Computed values

We ran r2SCAN meta-GGA on the (001) face of Ni₃Cu₂Be₄Zn₂ in I4/mmm (spin-paired calculation) and found that its workfunction is 4.5 eV. We ran r2SCAN+rVV10 on the (100) surface of rock-salt ScSb in Fm-3m and found that its workfunction is 4.3 eV. When the (11-23) surface of BaNi12Be6 in R-3m (no spin) is calculated with r2SCAN meta-GGA, the workfunction is 4.2 eV. We ran r2SCAN meta-GGA on the (01-12) surface of MgMo6S8 in R-3 and found that its workfunction is 5.4 eV. When the (110) face of Li₂PtSn in F4̄3m is calculated with r2SCAN meta-GGA, the workfunction is 4.0 eV. When the (011) surface of La3Mg4Ge4 in Immm is calculated with r2SCAN meta-GGA, the workfunction is 2.4 eV. We ran r2SCAN+rVV10 on the (141) face of K₃Au₅In in Imma and found that its workfunction is 3.1 eV. We ran r2SCAN+rVV10 on the (10-10) surface of AcS in P63/mmc and found that its workfunction is 3.1 eV. When the (20-5) surface of Ca3La8N9H2 in C2/m is calculated with r2SCAN+rVV10, the workfunction is 2.2 eV. When the (100) face of AgCuO₂ in C2/m is calculated with r2SCAN meta-GGA, the workfunction is 5.8 eV. When the (0001) face of trinickel tetrasulfide in P3̄m1 (spin-paired calculation) is calculated with DFT (PBE), the workfunction is 5.5 eV. We ran DFT (PBE) on the (001) face of ReAl in P4/nmm and found that its workfunction is 2.7 eV.